DFT results

When a sheet of Bi2Ga2As3Br3 is calculated with vdW-DF-cx (remark: doubtful), the E_vac − E_VBM is 5.8 eV.
When a sheet of WMo2S4TeSe (under an in-plane biaxial strain of +3%) is calculated with LAK (remark: doubtful), the E_vac − E_VBM is 5.3 eV.
When a sheet of PbSnI4 is calculated with GGA-PBE, the E_vac − E_VBM is 6.1 eV.
When a sheet of ordered GaSe0.5S0.5 is calculated with HSE06@PBE (remark: doubtful), the E_vac − E_VBM is 6.7 eV.